Computed values

| Crystal | Space group | System | Functional | Remark | Result |
|---|---|---|---|---|---|
| F interstitial in amorphous In-Zn-O (In:Zn = 1:5) | - | fluoride when the charge is -1, F bridging Zn, In and In at 2.10, 2.21 and 2.28 Å respectively, Fermi level at the CB minimum, chemical potential set by ½F₂ | hybrid DFT (HSE06) | a learned potential made the glass; not checked against measurements; one site in one model | energy of formation for charge state -1 -3.25 eV |
| amorphous InGaZnO4 (cooled at 270 K/ps) | - | O atom (bonded to 1 In and 2 Ga at 1.86 to 2.09 Å), defect-free, quenched sample 3 | HSE06 on r2SCAN geometries | such values missed their lab check; a learned potential made the glass | oxygen-17 quadrupolar coupling C_Q 5.84 MHz |
| one In atom on free-standing monolayer 1H-MoS2 with a 21.8° tilt boundary of pentagons and heptagons, with S-S bonds | - | - | RPBE on r2SCAN+rVV10 geometries | not checked against measurements | barrier to cross the sheet from its landing position 2.43 eV |
| an isolated pair of neutral Zr and In atoms | - | lowest electronic state found, spin-unrestricted | scalar-relativistic Hartree-Fock | unlike r2SCAN's | N_α − N_β at R = 1.1 Å 5; N_α − N_β at R = 1.5 Å 5; N_α − N_β at R = 1.6 Å 5; N_α − N_β at R = 1.8 Å 3; N_α − N_β at R = 2 Å 5 |
| bixbyite In2O3 | Ia-3 | Fe on In's site, in its lowest form at each charge | hybrid DFT (HSE06) | not checked against measurements | (1+/0) charge transition level above the VBM 0.75 eV; dε(+1/0)/dP, referenced to the VBM 6 meV/GPa; linear pressure coefficient of E_CBM − ε(+1/0) 31 meV/GPa |
| TiN(100) (clean surface) | - | inhibitor layer of butylamine (bound by BuNH2 → C4H10N* + ½ H2), 1.78 nm² supercell | optB88-vdW//r2SCAN+rVV10 | r2SCAN+rVV10 missed its lab check on layers' densities and losses; its electronic state is in doubt | incremental reaction energy per molecule from 5.6 to 6.2 molecules per nm² 0.07 eV |
| LaBr(g) + e⁻ → La⁻(g) + Br(g) | - | - | CCSD(T)//ωB97X-D3(BJ) | not checked against measurements; includes a large, rough spin-orbit shift; a ground state's spin is unsure; an atom's spin-orbit lowering may be too small | minimum energy thermochemically required for the reaction at 0 K 3.94 eV |
| SiOCN (amorphous, 11 at% H, model formula Si₄₀O₄₀N₁₈C₁₀H₁₄) | - | one Xe atom, at the minimum-energy site of one simulation cell, centre 2.84 Å from the closest atom of the guest-free glass, closest contact Xe···H = 2.87 Å | r2SCAN+rVV10 | not checked against measurements; the glass is a bond-switching model | solution energy (relative to the free gas, negative if bound) -0.36 eV; ΔZPE of dissolution 0.01 eV |
| D022 Al3Hf(112) with one adsorbed C atom per cell | - | slab cell with in-plane area A = 116 Å^2 | PBEsol + Boltzmann transport | the same calculation in r2SCAN missed its lab check on pure metals | degree of diffuse electron scattering, 1 - p (0 when purely specular) 0.905; (ρ_film − ρ_0)·t/2 for a thick film with two identical surfaces, averaged over current directions 23.93 μΩ cm nm; (ρ_film − ρ_0)·t/2 for a thick film with two identical surfaces, j ∥ [111̄] 30.32 μΩ cm nm; (ρ_film − ρ_0)·t/2 for a thick film with two identical surfaces, j ∥ [11̄0] 17.57 μΩ cm nm; σ_diff per defect 22.3 Å²; resistivity-thickness product increment from surface defects, per unit areal density (1 nm⁻²), referenced to the clean surface 5.89 μΩ cm nm |
| (0001)-oriented alpha-quartz SiO₂ substrate with 9.7 geminal surface hydroxyls per nm² | - | ordered monolayer of the aminosilane C16H34F3NSi (O-H* + R-SiMe2(NMe2) → O-SiMe2R* + HNMe2, R = 12,12,12-trifluorododecyl), 2.44 molecules per square nanometre, with 2 in the computational cell | r2SCAN+rVV10 on rev-vdW-DF2 geometries | this kind of calculation missed its lab check; such changes were mostly too negative | surface-dipole contribution to the work function change on coating (vacuum-level step, no band bending) 0.03 eV |
| hydrogen at the Σ3 (111) coherent twin boundary with a [11̄0] tilt axis in fcc rhodium | - | interstitial impurity, 3.2 impurity atoms per nm² | PBEsol + Landauer transport | the same calculation in r2SCAN missed its lab check on pure metals' clean boundaries; the solute hardly binds there; the solute's site lies off the boundary plane; may not be converged | impurity-induced excess boundary resistance (resistance × area) 0.0091 fΩ m²; specific resistance 0.0871 fΩ m²; 1 − T̄ (T̄ = mean electron transmission probability) 16.1 %; Landauer G/A 1.845 ×10¹⁵ S/m² |
| P21/c ZrO₂ with 12.5% of the cations replaced by C | - | fully relaxed, single Zr₂₈C₄O₆₄ SQS | DFT (LDA) | - | direction-averaged clamped-strain static permittivity 16.5; lowest principal low-frequency permittivity at constant strain, electronic plus ionic 15.6; intermediate principal static κ at fixed strain 16.3; largest principal static ε_r at constant strain 17.6 |